Computed values

second intermediate in the aqueous cleavage of the Ge-Ge bond of Ge(OH)-Ge at a corner of a ten-atom cage cut from germanium and capped with H, as on a (111) face (a cluster model of germanium) by HF2⁻, 3 further explicit waters, etchant at 1 mol/L, associative path; at this point: with the bond broken and a new group on the center by B3LYP-D4/C-PCM → distance between the central Ge and the leaving Ge 3.881 angstrom, d(Ge–F) of the new bond 1.847 angstrom, angle θ between the newly formed bond and the bond to the leaving group (LG) 172 deg